compound & theory & remark & thermochemical threshold energy at 0 K [eV] \\
\hline
process e⁻ + PH2(SH) → PH2⁻ + SH (DEA, gas phase) & CCSD(T)//ωB97X-D3(BJ) & not checked against measurements & 1.53 \\